Simulation summary

formula & symmetry & case & theory & density of states within about 0.2 eV of the Fermi level [states/eV per atom] & mean Fermi velocity [10⁵ m/s] \\
\hline
tetragonal Ga$_2$TiMg & #123 & on the lattice of MgZrGa2 & DFT-HSE06 & 0.319 & 6.130 \\